Calculated properties

| compound | space group | system | functional | remark | result |
|---|---|---|---|---|---|
| MnP4 | Cc | interstitial H, in the growth that favours it most | r2SCAN with HSE06 band edges | - | formation energy with Fermi level at valence band top (charge +1) 0.58 eV; formation energy with Fermi level at valence band top (charge 0) 1.67 eV; formation energy with Fermi level at valence band top (charge -1) 3.21 eV |
| Ca3SiO | Pnma | interstitial Ca | r2SCAN with HSE06 band edges | further charges may be stable | transition level above valence band (+2/+1) 0.60 eV; transition level below conduction band (+2/+1) 0.01 eV; transition level above valence band (+1/0) 0.61 eV; transition level below conduction band (+1/0) 0.00 eV |
| YHIBr | R3m | - | HSE06 | - | theoretical layer band gap 4.35 eV |
| monoclinic hafnia | - | complex formed by a Nb-on-Hf substitution and a C-on-O substitution | HSE06 | C_O–Nb_Hf(+5) may not be converged | binding energy (positive if they attract) (C_O(+4) + Nb_Hf(+1) → C_O–Nb_Hf(+5)) -0.70 eV |
| Cu10Te4S13 | Cm | Ni-on-Cu substitution, at (0, 0, 0), Wyckoff 2a | r2SCAN with HSE06 band edges | further charges may be stable | unpaired electrons (charge 0) 1; unpaired electrons (charge -1) 0.00 |
| ordered Hf0.5Zr0.5O2 | Pc | complex formed by an interstitial H atom and the Zr vacancy, compositionally ordered alloy | HSE06 | v_Zr–H_i(-5) may not be converged | metastable transition level above valence band (-4/-5) 4.29 eV; metastable transition level below conduction band (-4/-5) 1.30 eV |
| Cu2CdSnTe2S2 | Fmm2 | S vacancy, at the allowed chemical potentials that minimize its formation energy | r2SCAN+rVV10 with HSE06 band edges | further charges may be stable | formation energy with Fermi level at valence band top (charge 0) 1.15 eV |
| Ca2Zr3O8 | C2/m | Ce on Ca's site | r2SCAN with HSE06 band edges | further charges may be stable | unpaired electrons (charge +2) 0.00; unpaired electrons (charge +1) 1 |
| zinc-blende AlAs | F-43m | V on Al's site | r2SCAN with HSE06 band edges | - | zero phonon line (hole capture at charge -1) 1.84 eV; relaxation energy (hole capture at charge -1) 0.17 eV; mean phonon energy (hole capture at charge -1) 33 meV; lower bound on the Huang Rhys factor (hole capture at charge -1) 5.2; classical barrier to nonradiative capture (hole capture at charge -1) 4.01 eV; emission peak if radiative (hole capture at charge -1) 1.67 eV |
| moganite (silicon dioxide) | - | (110) surface, Si termination above O | r²SCAN | - | filled surface states above valence top 2.45 eV; empty surface states below conduction bottom 1.04 eV; tensile surface stress averaged over directions -0.5 N/m |
| Y2S3 | Pnma | N on S's site, site 4c at 0.12 0.25 0.94, in the growth that favours it most | r2SCAN with HSE06 band edges | - | formation energy with Fermi level in mid gap 1.80 eV |
| ordered BeTe0.6Se0.4 | I-4m2 | F-on-Te substitution, 4f site at (0, 0.5, 0.64), at the chemical potential limit giving the lowest defect formation energy | r2SCAN with HSE06 band edges | - | formation energy with Fermi level in mid gap 2.38 eV |
| ordered Ga0.875Al0.125P | F-43m | P-on-Ga antisite, at (0, 0, 0), Wyckoff 4a | HSE06 | - | transition level above valence band (+2/+1) 1.09 eV; transition level below conduction band (+2/+1) 1.18 eV; transition level above valence band (+1/0) 1.37 eV; transition level below conduction band (+1/0) 0.89 eV; transition level above valence band (0/-1) 2.01 eV; transition level below conduction band (0/-1) 0.26 eV |
| Y2Mo3O12 | P-421m | - | r2SCAN with HSE06 band edges | - | p type limit above valence band 1.77 eV |
| VP2O7 | Fdd2 | (010) surface, ending in O over P, from the bulk band edges | HSE06 | - | electron affinity 5.0 eV |
| BaSrTa2O7 | Immm | (001) surface, ending in Ba over 2 O | r²SCAN | - | outer atoms move out from slab middle (Ba) -0.54 Å |